Calculated properties

Within DFT-HSE06, monoclinic CuSnBiTe3 (100) (P21/m) (9.0 Å thin film) is found to have a calculated band gap of 0.00 eV.

Within DFT-HSE06, orthorhombic molybdenum difluoride dioxide (Cmcm) is found to have a calculated band gap of 4.28 eV.